formula; system; theory; remark; Ru 3d5/2 BE shift from the substrate signal [eV]
RuAl(110) (clean surface); Ru atom (bonded to 4 O, and to 2 Al and 2 Ru of the surface) of intact adsorbed RuO4, areal coverage of 1.00 per square nanometer; RPBE ΔSCF on r²SCAN+rVV10 geometries; "its lab check passed, but had no case like this; partly dissociated, with a bond stretched by over 18%; at best metastable, as a reacted form is lower; less sure for a transition metal in a compound"; 0.85